When Fe_Zr in orthorhombic lead zirconate is calculated with r²SCAN, the nearest-neighbour Fe–O distance, charge state +3 is 1.79 Å, the displacement of Fe from the lattice site in charge state +3 is 0.10 Å, the nearest-neighbour Fe–O distance, charge state +1 is 1.82 Å, the displacement of Fe from the lattice site in charge state +1 is 0.05 Å, the nearest-neighbour Fe–O distance, charge state 0 is 1.83 Å and the displacement of Fe from the lattice site in charge state 0 is 0.08 Å.

We ran r²SCAN on Fe_Be in alpha-beryllium oxide and found that its nearest-neighbour Fe–O distance, charge state +2 is 1.81 Å, its displacement of Fe from the lattice site in charge state +2 is 0.28 Å, its nearest-neighbour Fe–O distance, charge state 0 is 1.89 Å, its displacement of Fe from the lattice site in charge state 0 is 0.05 Å, its nearest-neighbour Fe–O distance, charge state -1 is 1.97 Å and its displacement of Fe from the lattice site in charge state -1 is 0.02 Å.